Simulation summary

HfSTe (P3m1, trigonal) was studied in PBE+D3(BJ) (remark: doubtful), where its bare c-axis plasma frequency ωp,c equals 0.657 eV and its out-of-plane (c-axis) ρλ product equals 268.2 10⁻¹⁶ Ω m².